Simulation summary

Task: estimate the PET-MAD-S 1.6 (machine-learned potential) result for a neutral K-on-Rb antisite in Rb2KCu3As2 (R-3m) (32-atom supercell, referenced to the pure elements).
Answer: formation energy -0.2 eV

Q: What does HSE give for a neutral interstitial Xe atom in La8Si5As (I-4) (28-atom supercell, referenced to the pure elements) (remark: doubtful: it includes the strain energy of another functional's geometry)?
A: The formation energy is 4.2 eV.

Task: estimate the PET-OMAD-S (machine-learned potential) result for a neutral S-on-Se antisite (site 3 of 3) in Cd3ZnSSe3 (Pm) (32-atom supercell, referenced to the pure elements).
Answer: formation energy -0.2 eV

Task: estimate the PET-MAD-S 1.6 (machine-learned potential) result for a neutral Ga vacancy (site 2 of 5) in ordered GaAs0.4Sb0.6 (Cm) (30-atom supercell, referenced to the pure elements).
Answer: formation energy 3.0 eV